Simulation summary

According to r²SCAN, In_As near the HfO2/In-terminated InAs(001) interface (5.0 Å into the InAs from interface 2, the lower cation-terminated (001) face of InAs against HfO2, at a site bonded to 4 In) (remark: one site in one model; one charge is only metastable; includes a wider rearrangement of the stack; the same calculation in HSE06 missed its lab check) has a transition level above valence band of InAs (+3/+2) of -0.48 eV.